First-principles data

HSE06 hybrid DFT predicts that a substitutional Sn impurity at the In site (site 1 of 7) in a sheet of In7GaSe5S3 (substitution level 1/14) (remark: doubtful) has a work function of 4.4 eV.